RhIrBaO₆ in P-31m, trigonal
functional: DFT-r2SCAN
net magnetic moment: 0.02 μB per atom

Ag₃Ti₂ in I4/mmm, tetragonal, at a pressure of 10 GPa
functional: DFT-r2SCAN
net magnetic moment: 0.42 μB per atom

bcc Ni
functional: DFT-PBEsol
net magnetic moment: 0.55 μB per atom
experiment: Ni (bcc, Im-3m): saturation moment per atom = 0.52 μB (film under 3.5 nm thick on GaAs(001))

Mo₃Ba₆O₁₄ in P3, trigonal
functional: DFT-PBEsol
net magnetic moment: 0.09 μB per atom